Computed values

* GeSi9 (Cm, monoclinic), V_{Si}^{0} (site 9 of 9), in the silicon-rich limit, using a cell of 30 atoms: DFT (PBEsol) formation energy 3.1 eV
* Ge3Si7 (P1), neutral Ge vacancy (site 3 of 3), 30-atom cell, Ge-rich: DFT-LDA (remark: doubtful: it includes the strain energy of another functional's geometry) formation energy 3.8 eV
* Ag10Cu2Sn3Sb (Pm, monoclinic), V_{Ag}^{0} (site 7 of 10), 32-atom simulation cell, with respect to the elemental phases: revPBE (remark: doubtful: it includes the strain energy of another functional's geometry) formation energy 0.3 eV
* W2MoS5Te (Cm, monoclinic), V_{S}^{0} (site 1 of 5), 27-atom simulation cell, with respect to the elemental phases: r²SCAN+D3(BJ) formation energy 3.2 eV
* Sn3GeO8 (Cmmm, orthorhombic), V_{Sn}^{0} (site 2 of 2), 24-atom simulation cell, with respect to the elemental phases: DFT (PBE) formation energy 10.9 eV
* BiSb3SeTe5 (Cm, monoclinic), Sb_{Te}^{0} (site 3 of 5), 30-atom simulation cell, with respect to the elemental phases: PBE+D3(BJ) formation energy 0.8 eV
* YSc2InN4 (P2/m, monoclinic), V_{In}^{0}, 32-atom simulation cell, with respect to the elemental phases: DFT (PBE) (remark: doubtful: it includes the strain energy of another functional's geometry) formation energy 4.2 eV
* BaSrHfTiO6 (F-43m, cubic), V_{Ba}^{0}, 40-atom simulation cell, with respect to the elemental phases: vdW-DF-cx (remark: doubtful: it includes the strain energy of another functional's geometry) formation energy 9.6 eV
* SnGe3 (P6_3mc, hexagonal), Sn_{Ge}^{0} (next to 1 Ge and 3 Sn), in the germanium-rich limit, using a cell of 32 atoms: WC (remark: doubtful: it includes the strain energy of another functional's geometry) formation energy 0.3 eV
* Ga7AlAs8 (Cm, monoclinic), V_{Ga}^{0} (site 1 of 5), 32-atom simulation cell, with respect to the elemental phases: DFT (PBE) formation energy 3.1 eV
* AuCuSn2 (P-6m2), neutral Au vacancy, 32-atom cell, from the pure elements: DFT (r2SCAN) formation energy 0.8 eV
* zinc-blende AlAs (F-43m), neutral Al-on-As antisite, 54-atom cell, As-rich: MACE-MPA-0 (machine-learned potential) formation energy 3.5 eV
* In2Ga2AsSb3 (R3m, rhombohedral), V_{Ga}^{0} (next to 1 As and 3 Sb), 32-atom simulation cell, with respect to the elemental phases: PET-OMAD-S (machine-learned potential) formation energy 2.3 eV
* stannite Cu2ZnGeS4 (I-42m), neutral Cu vacancy, 32-atom cell, from the pure elements: MACE-MPA-0 (machine-learned potential) formation energy 0.6 eV
* GaAl5N3As3 (P3m1, trigonal), V_{N}^{0} (site 2 of 3), 48-atom simulation cell, with respect to the elemental phases: DFT (PBEsol) formation energy 3.0 eV
* WMoTe4 (P-6m2), neutral W-on-Te antisite (next to 3 W), 24-atom cell, from the pure elements: rev-vdW-DF2 formation energy 4.4 eV
* InAlO3 (R32, rhombohedral), V_{Al}^{0}, 40-atom simulation cell, with respect to the elemental phases: SevenNet-0+D3(BJ) (machine-learned potential) formation energy 11.4 eV
* alpha-cristobalite SiO2 (P43212), neutral H interstitial, 24-atom cell, Si-rich: DFT (PBE) (remark: doubtful: it includes the strain energy of another functional's geometry) formation energy 2.8 eV
* NaCl, Cu_{i}^{0}, in the sodium-rich limit, using a cell of 32 atoms: DFT (r2SCAN) (remark: doubtful: it includes the strain energy of another functional's geometry) formation energy 4.7 eV
* K4ZnAs2 (R-3m, rhombohedral), As_{Zn}^{0}, 28-atom simulation cell, with respect to the elemental phases: PET-OMat-S+D3(BJ) (machine-learned potential) formation energy 0.6 eV
* TiCoSi (P31m, trigonal), V_{Si}^{0} (next to 3 Co and 6 Ti), 27-atom simulation cell, with respect to the elemental phases: DFT (PBEsol) (remark: doubtful: it includes the strain energy of another functional's geometry) formation energy 3.7 eV
* RuPdSi4 (R-3m), neutral Si vacancy (4-fold site), 24-atom cell, from the pure elements: SevenNet-l3i5 (machine-learned potential) formation energy 0.8 eV
* Mg4SSe2Te (Cm, monoclinic), Li_{i}^{0}, 32-atom simulation cell, with respect to the elemental phases: DFT (PBEsol) (remark: doubtful) formation energy 0.4 eV
* Si3Ge (Imm2, orthorhombic), Ge_{i}^{0}, in the silicon-rich limit, using a cell of 32 atoms: DFT (r2SCAN) (remark: doubtful) formation energy 3.4 eV
* Hf2Zr2C3N (R3m), neutral C vacancy (next to 3 Hf and 3 Zr), 32-atom cell, from the pure elements: PET-MAD-S 1.6 (machine-learned potential) formation energy 1.8 eV
* Cd4HgSe2Te3 (Imm2, orthorhombic), Hg_{Cd}^{0} (site 2 of 4), 30-atom simulation cell, with respect to the elemental phases: LAK (remark: doubtful: it includes the strain energy of another functional's geometry) formation energy 1.4 eV
* Na3TaS4 (P-43m, cubic), V_{Ta}^{0}, 32-atom simulation cell, with respect to the elemental phases: DFT (r2SCAN) formation energy 10.1 eV
* Li4RhH4 (I4/m, tetragonal), V_{Rh}^{0}, 36-atom simulation cell, with respect to the elemental phases: AM05 (remark: doubtful: it includes the strain energy of another functional's geometry) formation energy 1.8 eV
* LiPdGa2 (Fm-3m, cubic), Pd_{Ga}^{0}, 32-atom simulation cell, with respect to the elemental phases: DFT-LDA (remark: doubtful: it includes the strain energy of another functional's geometry) formation energy -0.2 eV
* B3As2Sb (P3m1, trigonal), V_{As}^{0} (site 1 of 2), 24-atom simulation cell, with respect to the elemental phases: DFT (PBEsol) formation energy 4.4 eV
* FeCo2Ni (I-4m2), neutral Co vacancy (site 1 of 2), 32-atom cell, from the pure elements: DFT (PBEsol) formation energy 2.1 eV
* CaF2 (I4/mmm, tetragonal), V_{Ca}^{0}, (001) biaxial strain ε = +1%, 24-atom cell, Ca-rich limit: PET-OMat-S (machine-learned potential) formation energy 13.4 eV